Formula, Symmetry, Method, Result
BaSrMgAs₂, "Cmc2₁, no. 36", r2SCAN+rVV10 shifted to the HSE06 gap, "a-axis refractive index at 589 nm 3.29; n_b(589 nm) 3.37; n (E ∥ c, λ = 589 nm) 3.33"
Cs₂SeBr₂Cl₄, "I4/mmm, no. 139", r2SCAN+rVV10 shifted to the HSE06 gap, "n_⊥c (λ = 589 nm) 2.22; n (E ∥ c, λ = 589 nm) 2.52"
Cs₄ThO₄, "C2/m, no. 12", r2SCAN+rVV10 shifted to the HSE06 gap, "refractive index for 589 nm light polarised at an angle of 21° to the a-axis 1.95; n_b(589 nm) 1.99; refractive index (589 nm, 10° from c) 2.00"
CdMn₂Br₆, "P3̄1m, no. 162", r2SCAN+U+rVV10 shifted to the HSE06 gap, "n_⊥c (λ = 589 nm) 2.03; n (E ∥ c, λ = 589 nm) 1.98"
SnSeS, "P6₃mc, no. 186", r2SCAN+rVV10 shifted to the HSE06 gap, "n_⊥c (λ = 589 nm) 3.34; n (E ∥ c, λ = 589 nm) 3.26"
NaCuZrSe₂S, "C2/m, no. 12", r2SCAN shifted to the HSE06 gap, "n(589 nm) for E ⊥ bc 2.84; n_b(589 nm) 3.55; n (E ∥ c, λ = 589 nm) 3.94"
C₁₁H₁₃NO₃S, "P1̄, no. 2", r2SCAN+rVV10 shifted to the HSE06 gap, "589 nm refractive index along an indicatrix axis inclined at 29° to b 1.54; refractive index for 589 nm light polarised at an angle of 33° to the a-axis 1.84; refractive index (589 nm, 16° from c) 1.93"
K₂NaZnH₅, "I4/mcm, no. 140", r2SCAN shifted to the HSE06 gap, "n_⊥c (λ = 589 nm) 1.73; n (E ∥ c, λ = 589 nm) 1.76"